* aluminum trichloride (AlCl₃) (C2/m, monoclinic): rSCAN average electron effective mass 0.97 mₑ
* GeSi₂N₄ (Cc, monoclinic), neutral antisite Ge on the Si sublattice (site 1 of 2), supercell of 28 atoms: DFT (PBE) average outward displacement of the defect's nearest neighbors 0.098 Å, largest atomic shift in the host crystal 0.103 Å